Simulation summary

Q: What does PBE0-D3(BJ)//ωB97X-D3(BJ) give for e + BH2(NH3) → H + BH(NH3)+ + 2e (dissociative ionization, gas phase) (remark: not checked against measurements)?
A: The reaction threshold energy from thermochemistry at 0 K is 10.31 eV.

Q: What does ωB97M-V//ωB97X-D3(BJ) give for the gas-phase dissociative electron attachment e⁻ + MgH(NEtMe) → MgH⁻ + NEtMe (remark: not checked against measurements)?
A: The reaction threshold energy from thermochemistry at 0 K is 2.17 eV.

Task: estimate the PBE0-D3(BJ)//ωB97X-D3(BJ) result for the gas-phase ion-pair dissociation e⁻ + SiClBrI → SiBrI⁺ + Cl⁻ + e⁻ (remark: not checked against measurements).
Answer: reaction threshold energy from thermochemistry at 0 K 8.35 eV

Q: What does PBE0-D3(BJ)//ωB97X-D3(BJ) give for the gas-phase dissociative electron attachment e⁻ + InI2 → InI⁻ + I (remark: not checked against measurements)?
A: The reaction threshold energy from thermochemistry at 0 K is 0.39 eV.

Task: estimate the PBE0-D3(BJ)//ωB97X-D3(BJ) result for electron attachment to an isolated Ti(NH2)4 molecule with dissociation into neutral Ti(NH2)3 and the NH2⁻ anion (remark: not checked against measurements).
Answer: reaction threshold energy from thermochemistry at 0 K 2.98 eV

Task: estimate the ωB97M-V//ωB97X-D3(BJ) result for the gas-phase dissociative electron attachment e⁻ + ZnH(NHtBu) → ZnH⁻ + NHtBu (remark: not checked against measurements).
Answer: reaction threshold energy from thermochemistry at 0 K 2.54 eV

Task: estimate the ωB97M-V//ωB97X-D3(BJ) result for O⁻ production by DEA to gas-phase Ti(O)H with TiH as the neutral fragment (remark: not checked against measurements; unsure, as CCSD(T) disagrees).
Answer: reaction threshold energy from thermochemistry at 0 K 5.43 eV

Task: estimate the PBE0-D3(BJ)//ωB97X-D3(BJ) result for the process Si3Cl8(g) + e⁻ → SiCl3SiClSiCl3⁺(g, rearranged) + Cl(g) + 2e⁻ (parent molecule: octachlorotrisilane) (remark: not checked against measurements).
Answer: reaction threshold energy from thermochemistry at 0 K 11.91 eV

Task: estimate the CCSD(T)//ωB97X-D3(BJ) result for dissociative electron ionisation of an isolated NClBr2 molecule giving neutral NClBr, Br⁺ and 2 outgoing electrons (remark: not checked against measurements).
Answer: reaction threshold energy from thermochemistry at 0 K 12.79 eV

Task: estimate the ωB97M-V//ωB97X-D3(BJ) result for the gas-phase dissociative electron attachment e⁻ + W(vinyl)Cl5 → WCl5 + C2H3⁻ (remark: not checked against measurements; far from the other functionals).
Answer: reaction threshold energy from thermochemistry at 0 K 0.53 eV

Q: What does ωB97M-V//ωB97X-D3(BJ) give for O⁻ production by DEA to gas-phase PtO3 with PtO2 as the neutral fragment (remark: not checked against measurements)?
A: The reaction threshold energy from thermochemistry at 0 K is 0.87 eV.

Task: estimate the B2GP-PLYP-D3(BJ)//ωB97X-D3(BJ) result for the gas-phase dissociative electron attachment e⁻ + Me2SO2 → CH3SO2CH2 + H⁻ (parent molecule: dimethyl sulfone) (remark: not checked against measurements).
Answer: reaction threshold energy from thermochemistry at 0 K 3.86 eV

Task: estimate the PBE0-D3(BJ)//ωB97X-D3(BJ) result for the gas-phase dissociative ionization e⁻ + ScHEt2 → ScHEt + C2H5⁺ + 2 e⁻ (remark: not checked against measurements).
Answer: reaction threshold energy from thermochemistry at 0 K 10.92 eV

Q: What does PBE0-D3(BJ)//ωB97X-D3(BJ) give for Cl⁻ production by DEA to gas-phase HfCl2(OH) with HfCl(OH) as the neutral fragment (remark: not checked against measurements; the spin-orbit correction may lower a closed shell slightly too much)?
A: The reaction threshold energy from thermochemistry at 0 K is 1.79 eV.

Task: estimate the r²SCAN-D4//ωB97X-D3(BJ) result for the electron-induced heterolysis Ge(OH)3 → Ge(OH)2⁺ + OH⁻ in the gas phase (remark: not checked against measurements).
Answer: reaction threshold energy from thermochemistry at 0 K 10.07 eV

Q: What does CCSD(T)//ωB97X-D3(BJ) give for e + SiCl2I2 → Cl + SiClI2+ + 2e (dissociative ionization, gas phase) (remark: not checked against measurements)?
A: The reaction threshold energy from thermochemistry at 0 K is 11.76 eV.